crystal	space group	system	theory	conduction band minimum below the vacuum level [eV]
SiSSe	P21/c	sheet, 3 layers	rVV10	3.59
rhombohedral Y2Se3 (yttrium sesquiselenide)	R-3c	(10-11) facet, 11.7-Å-thick slab	r2SCAN	3.52
(010)-oriented imiterite Ag2HgS2 surface	-	11.8-Å-thick slab	r2SCAN+SOC	4.50
MoO2Cl2	-	sheet	HSE12s	5.80
triclinic ZrS2IBr	P-1	sheet, 1L	TM	4.58
monoclinic LuTaO4 (lutetium tantalate)	C2/m	(001) facet, 13.4-Å-thick slab	PBEsol	4.07
CdZnS2	Pmc21	(010) surface, 6.9 Å film	BEEF-vdW	4.13
(100)-oriented orthorhombic ordered Hg0.5Zn0.5Se surface	Pna2_1	3.6-Å-thick slab	HSE06	3.78
cubic Li2O (lithia)	Fm-3m	(311) facet, 9.7-Å-thick slab	r2SCAN	1.25
(11-20)-oriented rhombohedral MgPb3S4 surface	R-3m	10.1-Å-thick slab	PBEsol	4.02
Rb2CaCl2I2	I4/mmm	(100) surface, 5.3 Å film	HSEsol	1.53
(100)-oriented tetragonal K2NaSbO4 surface	I-4	15.3-Å-thick slab	OFR2	3.33